DFT results

InTe2 (P-3m1) | HSE06 | electronic density of states near the Fermi level (within about 0.2 eV): 0.479 states/eV per atom | ⟨v_F⟩: 8.769 10⁵ m/s | Hill-averaged shear modulus G_H: 13.10 GPa | modulus of elasticity (Hill average): 36.15 GPa | stiffness matrix element C11: 79.38 GPa | stiffness matrix element C12: 37.65 GPa
tetragonal Al₅Ir₂Ti (I4/mmm) | vdW-DF-cx | electronic density of states near the Fermi level (within about 0.2 eV): 0.423 states/eV per atom
tetragonal AlMn₂Ti (P4/mmm) | WC | electronic density of states near the Fermi level (within about 0.2 eV): 0.594 states/eV per atom | ⟨v_F⟩: 2.337 10⁵ m/s | spin polarisation near the Fermi level: -57.78 % | max. atomic spin moment m_s: 1.695 Bohr magnetons
L12 Ni₃Sn (Pm3̄m) | GGA-PBEsol | electronic density of states near the Fermi level (within about 0.2 eV): 0.698 states/eV per atom | ⟨v_F⟩: 1.482 10⁵ m/s | Hill-averaged shear modulus G_H: 88.62 GPa | modulus of elasticity (Hill average): 230.0 GPa | stiffness matrix element C11: 275.2 GPa | stiffness matrix element C12: 146.4 GPa
rhombohedral AgCo₃Ru (R3m) | rSCAN | electronic density of states near the Fermi level (within about 0.2 eV): 0.802 states/eV per atom | spin polarisation near the Fermi level: -33.96 % | max. atomic spin moment m_s: 2.012 Bohr magnetons
tetragonal SSeSn₄Te₂ (P4/mmm), fixed Ge₄SSeTe₂ cell | HLE17 | electronic density of states near the Fermi level (within about 0.2 eV): 0.068 states/eV per atom
rhombohedral Al₄GaZn₃ (R3̄m), strained +3.6% in shear between [11̄00] and [112̄0] | optB88-vdW | electronic density of states near the Fermi level (within about 0.2 eV): 0.334 states/eV per atom | strain energy: 1.592 meV atom⁻¹ | stress in shear: 0.686 GPa
tetragonal AgIn₄Ta₅ (P4/mmm), at p = 8 GPa | GGA-PBEsol | electronic density of states near the Fermi level (within about 0.2 eV): 0.544 states/eV per atom
tetragonal Al₅CoMn₄ (P4/mmm), under biaxial strain of +0.5% in the (001) plane | WC | electronic density of states near the Fermi level (within about 0.2 eV): 0.484 states/eV per atom | spin polarisation near the Fermi level: -30.61 % | max. atomic spin moment m_s: 2.402 Bohr magnetons
MnSe (P63/mmc) | r²SCAN+SOC (remark: not the ground state) | electronic density of states near the Fermi level (within about 0.2 eV): 0.498 states/eV per atom | max. atomic spin moment m_s: 4.124 Bohr magnetons | largest orbital moment magnitude on any atom: 0.009 Bohr magnetons
tetragonal CaLaSe₂ (P4/mmm) | GGA-PBEsol | electronic density of states near the Fermi level (within about 0.2 eV): 0.343 states/eV per atom | ⟨v_F⟩: 7.025 10⁵ m/s | Hill-averaged shear modulus G_H: 36.34 GPa | modulus of elasticity (Hill average): 91.99 GPa | stiffness matrix element C11: 111.8 GPa | stiffness matrix element C12: 67.65 GPa
tetragonal LiPdV₂ (P4/mmm) | HSE06 | electronic density of states near the Fermi level (within about 0.2 eV): 0.588 states/eV per atom